Calculated properties

Ti12AgIn3 (P4/mmm), neutral antisite silver on the indium sublattice (Ag_In) (site 2 of 2), 32-atom simulation cell / mBEEF / density of states within about 0.4 eV of the Fermi level 1.295 states/eV per atom
Pd3NiSe4 (P42/m), neutral nickel interstitial (Ni_i), 32-atom simulation cell / r²SCAN+rVV10 (remark: doubtful: the average over energy may be far from the value at the Fermi level itself, and can even change the other way) / density of states within about 0.4 eV of the Fermi level 0.344 states/eV per atom
SnZr2STe4Se (Cm) / WC / density of states within about 0.4 eV of the Fermi level 0.462 states/eV per atom
SrMgAlSi3 (P3m1) / r²SCAN / density of states within about 0.4 eV of the Fermi level 0.344 states/eV per atom / energy of mixing from SrMgSi4 and SrMgAl4 in the P6/mmm structure -49.40 meV/atom
Hf5Se9Te (P3m1), chlorine substituting for selenium (Cl_Se) (site 1 of 9), on 1 of 27 sublattice sites / r²SCAN+D3(BJ) / density of states within about 0.4 eV of the Fermi level 0.217 states/eV per atom
Mg3RhPd2Ga3 (P-62m), lithium substituting for magnesium (Li_Mg), on 1 of 9 sublattice sites / HISS / density of states within about 0.4 eV of the Fermi level 0.316 states/eV per atom
Zr3Ti3Au2 (Pmm2), neutral Zr vacancy (site 2 of 2), 32-atom cell / r²SCAN / density of states within about 0.4 eV of the Fermi level 1.019 states/eV per atom
infinite-layer SrCuO2 (P4/mmm), Pt substituting for Cu, 1 in 8 / HSE / density of states within about 0.4 eV of the Fermi level 0.148 states/eV per atom
Y3GeC (Cmcm), (100)-oriented surface, 3.7-Å-thick slab / DFT-LDA / density of states within about 0.4 eV of the Fermi level 0.898 states/eV per atom
Hf4BN2 (Cmcm), oxygen substituting for nitrogen (O_N), on 1 of 12 sublattice sites / r²SCAN / density of states within about 0.4 eV of the Fermi level 0.323 states/eV per atom
MgAgZn2Se4 (I-42m) / optB88-vdW / density of states within about 0.4 eV of the Fermi level 0.507 states/eV per atom
InCu3O2 (Ibam) / MS-PBEl / density of states within about 0.4 eV of the Fermi level 0.141 states/eV per atom
B2 NiAl (Pm-3m), silver substituting for nickel (Ag_Ni), on 1 of 16 sublattice sites / MS1 / density of states within about 0.4 eV of the Fermi level 0.412 states/eV per atom
MgScIrPt (P4mm) / GGA-PBEsol / density of states within about 0.4 eV of the Fermi level 0.261 states/eV per atom
TaRu2Rh (P4/mmm) / HSE / density of states within about 0.4 eV of the Fermi level 0.745 states/eV per atom
PtAgF6 (R-3) / r²SCAN+SOC / density of states within about 0.4 eV of the Fermi level 0.667 states/eV per atom
Y2FeIr4P3 (C222) / HSE / density of states within about 0.4 eV of the Fermi level 0.220 states/eV per atom / spin polarisation near the Fermi level -9.62 % / largest spin moment on one atom 3.115 μB
Hf3WAl8 (R3m), tin substituting for aluminum (Sn_Al) (site 2 of 4), on 1 of 32 sublattice sites / GGA-PBEsol / density of states within about 0.4 eV of the Fermi level 0.506 states/eV per atom
Hf6TiC5N2 (Cm), neutral nitrogen vacancy (V_N) (next to 6 Hf), 42-atom simulation cell / TM / density of states within about 0.4 eV of the Fermi level 0.197 states/eV per atom
Au4Ag3Al (P4/mmm), neutral gold vacancy (V_Au) (12-fold site), 32-atom simulation cell / r²SCAN+D4 / density of states within about 0.4 eV of the Fermi level 0.273 states/eV per atom
YPo (Fm-3m) / vdW-DF2 / density of states within about 0.4 eV of the Fermi level 0.746 states/eV per atom
Zr3SeTe5 (P3m1) / DFT-LDA / density of states within about 0.4 eV of the Fermi level 0.308 states/eV per atom
Fe3IrSi4 (R3) / GGA-PBEsol / density of states within about 0.4 eV of the Fermi level 0.727 states/eV per atom / spin polarisation near the Fermi level 5.35 % / largest spin moment on one atom 0.408 μB
ScNi2Pt2Au (Imm2) / r²SCAN+rVV10 / density of states within about 0.4 eV of the Fermi level 0.752 states/eV per atom
Mg6LaSc (P4/mmm), neutral antisite scandium on the lanthanum sublattice (Sc_La), 32-atom simulation cell / r²SCAN / density of states within about 0.4 eV of the Fermi level 0.514 states/eV per atom
Nb6WCN6 (P3m1), tantalum substituting for niobium (Ta_Nb) (site 2 of 6), dopant: Ta, 5.56% / r²SCAN+SOC / density of states within about 0.4 eV of the Fermi level 0.134 states/eV per atom
TaCo2Ni (P4/mmm), neutral antisite cobalt on the nickel sublattice (Co_Ni), 32-atom simulation cell / r²SCAN / density of states within about 0.4 eV of the Fermi level 0.361 states/eV per atom / spin polarisation near the Fermi level -66.65 % / net spin moment of the cell 7.934 μB / largest spin moment on one atom 0.691 μB
IrInO4 (I41md) / TM / density of states within about 0.4 eV of the Fermi level 0.564 states/eV per atom
Pt5S3Se6Te (P3m1), neutral antisite selenium on the sulfur sublattice (Se_S) (site 3 of 3), 45-atom simulation cell / rVV10 / density of states within about 0.4 eV of the Fermi level 0.304 states/eV per atom
Hf2MoRu (P4/mmm), Mn substituting for Ru, 1 in 8 / SG4 / density of states within about 0.4 eV of the Fermi level 0.922 states/eV per atom
VNi2Si3 (P-4m2), niobium substituting for vanadium (Nb_V), on 1 of 4 sublattice sites / r²SCAN+SOC / density of states within about 0.4 eV of the Fermi level 0.551 states/eV per atom
SrCuBi (P4/nmm) / r²SCAN+rVV10 / density of states within about 0.4 eV of the Fermi level 0.132 states/eV per atom